Calculations on the (100) facet of Rb<sub>2</sub>NiBr<sub>5</sub> (I4mm) (11.1 Å film) with DFT-PBEsol yield a VBM depth below vacuum of 5.91 eV. With LAK, we obtain for the (010) facet of SrTlO<sub>2</sub>Br (P2<sub>1</sub>/m) (8.7 Å film) a VBM depth below vacuum of 5.89 eV. With rev-vdW-DF2, we obtain for a nanosheet of GaSeF (Pnnm) (1 layer) a VBM depth below vacuum of 7.72 eV. With HISS, we obtain for a nanosheet of RhTeBr a VBM depth below vacuum of 6.52 eV. With PBEsol+D3(BJ), we obtain for the (11-20) facet of rhombohedral KO<sub>3</sub>I (9.2 Å film) a VBM depth below vacuum of 6.06 eV. Calculations on a thin film exposing the (010) face of BiSb<sub>3</sub>Te<sub>6</sub> (about 8 Å thick (on the ordered crystal's own axes)) with HISS yield a VBM depth below vacuum of 5.33 eV. Calculations on the (010) surface of CuAlSeTe (Cc) (4.1 Å film) with DFT-PBEsol yield a VBM depth below vacuum of 5.68 eV. With hybrid DFT (HSE06), we obtain for the (10-10) facet of wurtzite indium(III) nitride (P6<sub>3</sub>mc) (12.3 Å film) a VBM depth below vacuum of 5.68 eV.